Simulation summary

BaIn3 (space group Cmcm) / r²SCAN / ε1 at 633 nm -3.4 / ε″(633 nm) 33
MgNi4Au (space group F-43m) / r²SCAN / ε1 at 633 nm -7.8 / ε″(633 nm) 19
nickel(II) tellurite (space group Pnma) / r2SCAN+U shifted to the HSE06 gap / static index of refraction (electronic only) 2.24 / ion-clamped dielectric constant 5.04 / index of refraction at 589 nm 2.32 / long-wavelength Δn 0.125 / birefringence Δn at 589 nm 0.134 / Abbe's number 23
pyrite-type manganese ditelluride (space group Pa-3) / r2SCAN+rVV10 / ⟨V_Bader⟩(Mn) 14.0 Å^3 / ⟨V_Bader⟩(Te) 34.0 Å^3
La2Pt4AuSb3 (space group P-4m2) / r²SCAN / formation energy -0.93 eV per atom
Fr2VTeSe2 (space group C2/m) / r2SCAN+rVV10 / computed band gap Eg 0.84 eV
NbPN3 (space group Amm2) / r²SCAN / first-neighbor distance r(P–N) 1.60 Å / first-neighbor distance r(Nb–N) 2.06 Å
Rb3Tl3MgBr8 (space group R-3m) / HSE / computed minimum direct band gap 4.27 eV / computed energy gap including spin-orbit interaction 3.99 eV / computed Eg^dir (with SOC) 3.99 eV
Sc3Ni2In3 (space group P-62m) / r²SCAN / modulus of rigidity (G) 47.3 GPa / E 121 GPa / Poisson's ratio (μ) 0.28 / theoretical density 6.54 g/cc / bulk modulus −V(∂P/∂V) 91.7 GPa / universal elastic anisotropy (AU) 0.18
AgOF2 (space group C2) / r2SCAN+rVV10 / maximum sphere-projected spin moment 0.56 Bohr magnetons / stabilization energy of the best altermagnetic state over the best competing magnetic state -245 meV per magnetic atom
NaLi2NpCl6 (space group R3) / r2SCAN+U / net magnetization 0.40 μB/atom
Ba2LaCr2TaO8 (space group P4/mmm) / HSE / largest magnitude of the magnetisation integrated over one Cr-centred atomic sphere 2.85 Bohr magnetons